Computed values

[BEEF-vdW] Cd3Zn2Te5 in Cm, (010) surface, 8.9 Å film: CBM depth below vacuum = 3.98 eV
[PET-OMat-S (machine-learned potential)] TbB6 in Pm-3m, (111) surface, 7.1 Å film: E_surf = 1.45 J/m^2
[HSE03] Hf2S3 (hafnium sulfide) in #12, (0 1 0) facet, slab thickness = 5.3 Å: calculated band gap = 0.00 eV
[r2SCAN+rVV10] CaMgP2Se6 in R3, sheet, 2 layers: calculated band gap = 2.47 eV
[PET-OMat-S (machine-learned potential)] CrSbS3 in Pnma: atomic volume = 21.0 Å3/atom
[r²SCAN] Sr3V2O8 in R-3m, In substituting for Sr (10-fold site), 8.33% In: total spin magnetic moment of the cell = 1 μ_B, largest single-site spin moment (m_max) = 0.274 μ_B
[r²SCAN] Si4Ge3Sn in #5, C(Sn) center, 1/6 substitution: calculated largest eigenvalue gap in the neighborhood of the Fermi level = 0.469 eV, calculated energy of the lowest unoccupied state relative to the highest occupied state = 0.469 eV
[LDA+U] TiSnSi2O8 in #47 (remark: doubtful: the cell and its end members may not have kept one structure): TiSiO4–SnSiO4 mixing energy (Pmmm endmembers as reference) = 14.59 meV/atom
[optPBE-vdW] Ti5Al2CN2 in #166, neutral V(C) center, 40-atom cell, chemical potentials of the pure elements (remark: doubtful: it includes the strain energy of another functional's geometry): E_form = 2.96 eV
[SOGGA] chalcopyrite magnesium silicon phosphide, Hf(Mg) center, 1/10 substitution (remark: doubtful: the moment doesn't fit the electron count, so bands are partly filled on this k-mesh): total spin magnetic moment of the cell = 1.335 μ_B, largest single-site spin moment (m_max) = 0.500 μ_B
[TASK] W2S3Te in P2/m, sheet, 3 layers: harmonic mean of the directional hole effective masses = 0.819 m_e
[r²SCAN] Ba2CuGa3Ge4 (barium copper gallium germanide) in #21 (remark: doubtful: the k-mesh, or the interpolation on it, may be too coarse): lattice parameter a = 6.554 Å, lattice parameter b = 6.602 Å
[r²SCAN] Mn-Ni-Al compound Mn2NiAl3 in #123, (1 1 0) facet, slab thickness = 5.9 Å: mean nearest-neighbor separation = 2.536 Å, separation of the film's two opposite outermost atomic planes = 4.150 Å, shortest interatomic distance = 2.390 Å
[MACE-MPA-0 (machine-learned potential)] Li3CdTi4Al4Ga4 in #42: atomic volume = 15.7 Å3/atom
[TM] Au-Ag-In compound Au6AgIn3 in #11: calculated band gap = 0.00 eV
[HSE] diniobium carbide in #164, In(Nb) center, 1/18 substitution: electronic DOS in a window of about ±0.4 eV centered on the Fermi energy = 0.284 states/eV per atom
[SevenNet-0 (machine-learned potential)] TiNb4WC4 (titanium niobium tungsten carbide) in #2, neutral V(Nb) center (site 1 of 2), 30-atom cell, chemical potentials of the pure elements: E_form = 3.38 eV
[rVV10] Ge2Sb4STe7 in #8, neutral V(Sb) center (site 1 of 4), 42-atom cell, chemical potentials of the pure elements: E_form = 1.24 eV
[DFT-LDA] phi-AgIn2 in I4/mcm: electronic DOS in a window of about ±0.4 eV centered on the Fermi energy = 0.406 states/eV per atom
[r2SCAN+D3(BJ)] Ca-Ag-Cu compound Ca2AgCu2 in #15, (0 1 0) facet, slab thickness = 11.1 Å: electronic DOS in a window of about ±0.2 eV centered on the Fermi energy = 0.484 states/eV per atom
[HISS] BiTe2 (bismuth telluride) in #12, 2D slab, number of layers: 3: calculated band gap = 1.06 eV
[r2SCAN+SOC] Ba6Ga5O (barium gallium oxide) in #167, neutral V(Ga) center (4-fold site), 24-atom cell, chemical potentials of the pure elements (remark: doubtful: it includes the strain energy of another functional's geometry): E_form = 1.94 eV
[DD-RSH-CAM] Ga2Al2P3As in C2, neutral P-on-As antisite, 32-atom cell: calculated largest eigenvalue gap in the neighborhood of the Fermi level = 2.169 eV, calculated energy of the lowest unoccupied state relative to the highest occupied state = 2.169 eV
[GGA-PBEsol] Sb2InSe4Cl in #2: effective mass of electrons = 0.22 m_e